DFT results

According to DFT-PBE, cubic Cs2AuInBr6 in Fm-3m, cubic has a ρ_calc of 5.027 g/cc, a mean nearest-neighbour distance of 3.022 Å, an a of 11.18 Å and a ⟨d⟩ from the Cs site to its 12 NNs of 3.952 Å.